DFT results

r²SCAN run on AgIn5S4Se4 [#111] finished: lattice constant a = 5.748 Å, lattice constant c = 11.69 Å, density = 4.842 g/cm³, mean distance to the nearest neighbour = 2.536 Å
GGA-PBEsol run on yttrium cobalt hydride (YCoH6) [#166] finished: hole mass (harmonic mean over directions) = 0.326 m_e, shear modulus (Hill average) = 58.02 GPa, Young's modulus (Hill average) = 142.8 GPa, elastic constant C11 = 190.2 GPa, elastic constant C12 = 48.89 GPa